First-principles data

* Na3LaN (P4/mmm, tetragonal): r²SCAN E_form -0.56 eV/atom
* TiNbTe (P4/nmm, tetragonal): r2SCAN+rVV10 E_form -0.51 eV/atom
* CaPtTe2Cl2 (P-3m1, trigonal): r2SCAN+rVV10 E_form -1.57 eV/atom
* Al2Si7C7N2 (Cmc2_1, orthorhombic): r²SCAN E_form -0.58 eV/atom